Calculated properties

formula, case, method, remark, fluorine 1s ionisation energy referred to the adsorbate-free surface's vacuum level after calibration against a single measured line [eV]
"Si(110) with a full monolayer of H, one bound to each top Si atom", "F atom (bonded to Si of the surface; one of 2 alike) of reacted XeF2 (split into Xe (with no bond to the surface) and 2 × F (on Si)), adsorbate coverage of 0.80 per nm²", r²SCAN ΔSCF on r²SCAN+rVV10 geometries, "its lab check passed, but had no case like this; other products may be lower", 690.07